r2SCAN+D3(BJ) gives a sheet of W2Se3Te [P2/m] (2 layers) an ionization potential of 4.65 eV.